Calculated properties

| compound | space group | system | theory | remark | γ_surf [J/m2] |
|---|---|---|---|---|---|
| (11-20) Al2Si2Sr surface | P-3m1 | d_slab = 6.3 Å | DFT-PBEsol | - | 0.95 |
| (001) N2OZr2 surface | Pnma | d_slab = 16.8 Å | WC | doubtful: it includes the strain energy of another functional's geometry | 2.26 |
| (110) Fe2NiPt surface | Pmmm | d_slab = 4.2 Å | optB88-vdW | doubtful: it includes the strain energy of another functional's geometry | 2.27 |
| inverse Heusler Mn2RuSi | F-43m | (110) surface, 8.1 Å film | DFT-PBEsol | doubtful | 2.88 |
| (110) CdGeP2 chalcopyrite surface | - | d_slab = 10.1 Å | SevenNet-l3i5 (machine-learned potential) | - | 0.54 |
| ZrNiAl | P-62m | (10-10) surface, 11.9 Å film | SevenNet-0 (machine-learned potential) | - | 1.71 |
| (100) FeMn2Sn surface | Ama2 | d_slab = 8.6 Å | DFT (LDA) | doubtful: it includes the strain energy of another functional's geometry | 1.89 |
| ThOSe | P4/nmm | (100) surface, 4.0 Å film | DFT (r2SCAN) | - | 0.60 |
| YPbPSe | P4/mmm | (110) surface, 5.9 Å film | PET-OMAD-S (machine-learned potential) | - | 0.40 |
| (010) Al2GaN3 surface | Imm2 | d_slab = 18.7 Å | BLYP | doubtful: it includes the strain energy of another functional's geometry | 2.08 |
| AgLiCl2 | R-3m | (10-10) surface, 5.4 Å film | DFT-PBE | doubtful: it includes the strain energy of another functional's geometry | 0.14 |
| ZrV2N3 | P-3m1 | (10-10) surface, 7.8 Å film | MACE-MPA-0 (machine-learned potential) | - | 1.58 |
| (110) rutile GeO2 surface | P42/mnm | d_slab = 15.9 Å | DFT (r2SCAN) | doubtful: it includes the strain energy of another functional's geometry | 1.18 |
| (110) CGeSi2 surface | I-42d | d_slab = 8.8 Å | DFT (r2SCAN) | - | 1.65 |
| (100) TiW surface | Cmmm | d_slab = 4.7 Å | MACE-MPA-0 (machine-learned potential) | - | 2.63 |
| (11-20) AgAl surface | P-6m2 | d_slab = 7.4 Å | MACE-MPA-0 (machine-learned potential) | - | 0.83 |